DFT results

r2SCAN+rVV10 gives tetragonal MoRe2As7 (space group No. 139) a compression modulus of 175 GPa. r2SCAN gives trigonal CoNi8Cu6 (space group No. 164) a compression modulus of 196 GPa. r2SCAN gives orthorhombic VRh4Zn4Ga (space group No. 38) a compression modulus of 177 GPa. r2SCAN gives monoclinic CaLa4O6 (space group No. 12) a compression modulus of 100 GPa.